amorphous germanium-silicon-tellurium (8 at.% Ge, 20 at.% Si and 72 at.% Te) by HSE (remark: a learned potential made the glass) → calculated gap without tail states 1.499 eV
amorphous arsenic-selenium-sulfur (20 at.% As, 47.2 at.% Se and 32.8 at.% S) by HSE (remark: a learned potential made the glass) → calculated gap without tail states 2.410 eV